Simulation summary

Within DFT-PBEsol, ordered Si0.25Ge0.75O2 [Immm] is found to have a GH of 146.9 GPa, a Hill Young's modulus EH of 367.2 GPa, a highest zone-center phonon frequency of the computed cell of 847.4 cm^-1, an excess enthalpy over a mechanical mixture of P42/mnm GeO2 and P42/mnm SiO2 of 16.41 meV/atom, a Poisson's ratio from the Hill-averaged bulk and shear moduli of 0.250 and a polycrystalline longitudinal sound velocity of 8.764 km s⁻¹.
Within DFT-PBE, ScYN2 [R3m] is found to have a GH of 34.86 GPa, a Hill Young's modulus EH of 95.62 GPa, a single-crystal elastic constant C11 of 186.2 GPa, a single-crystal elastic constant C12 of 96.24 GPa and a single-crystal elastic constant C13 of 85.30 GPa.